Within HSE06, an added Hf atom (bonded to 5 O at 1.91 to 2.16 Å; 1.4 Å into the amorphous SiO2 from the interface) at interstitial Hf (charge +4; 1.4 Å into the amorphous SiO2 from the interface) in a stack of (001)-oriented monoclinic HfO$_2$ on amorphous SiO$_2$ (remark: one small model of the interface; includes a wider rearrangement of the stack; atoms move off their sites) is found to have a net charge on Hf from ground-state IAO population analysis of 1.69 e.
Within HSE06, a Hf atom (bonded to 5 O at 1.89 to 2.23 Å; 1.4 Å into the amorphous HfO2 from the interface) in a stack of HfO$_2$/GaAs(110) (remark: one small model of the interface) is found to have a net charge on Hf from ground-state IAO population analysis of 1.54 e.
A Hf atom (bonded to 7 O at 1.94 to 2.53 Å and 1 H at 2.01 Å; bonded to the added H; 1.5 Å into the orthorhombic Hf0.5Zr0.5O2 from the interface) at interstitial H (charge -1; 3.4 Å into the orthorhombic Hf0.5Zr0.5O2 from the interface) in a stack of (100)-oriented orthorhombic Hf$_{0.5}$Zr$_{0.5}$O$_2$ on amorphous SiO$_2$ was studied in HSE06 (remark: one small model of the interface; the alloy is an ordered stand-in), where its net charge on Hf from ground-state IAO population analysis equals 1.45 e.
A Hf atom (bonded to 7 O at 2.00 to 2.41 Å; 0.5 Å into the amorphous SiO2 from the SiO2/HfO2 interface nearest the channel's upper face) in a stack of HfO2/SiO2 on Si(001) (model 2) was studied in HSE06 (remark: one small model of the interface), where its net charge on Hf from ground-state IAO population analysis equals 1.65 e.